Calculated properties

Q: What does PBEsol give for AgCuAu₃Sn₃ (P3m1, #156)?
A: The average volume per atom is 21 A^3/atom.